First-principles data

r²SCAN+rVV10 run on CaSn2F6 in P-1 finished: single-crystal elastic constant C24 = -0.2 GPa, single-crystal elastic constant C25 = -4.0 GPa, single-crystal elastic constant C26 = -0.9 GPa, single-crystal elastic constant C34 = -2.6 GPa, single-crystal elastic constant C35 = 5.0 GPa, single-crystal elastic constant C36 = -2.2 GPa